compound & system & theory & remark & core-level Hf 4f7/2 binding energy (from the vacuum level of the adsorbate-free surface, calibrated to one measured line) [eV] \\
\hline
a-HfO2 with F coverage of 6.7 nm⁻² & surface Hf atom (bonded to 3 O and 3 F; 2.7 Å below the adsorbate-free surface's top heavy atom) beside intact adsorbed H2O2, surface coverage 0.84 nm⁻² & r2SCAN ΔSCF on r2SCAN+rVV10 geometries & its lab check passed, but had no case like this; one small patch, and a learned potential made the glass; the surface is metastable, as it has a lower form; its calibration, in a metal, may not carry over; a bond of the surface opens; less sure for a transition metal in a compound & 22.76 \\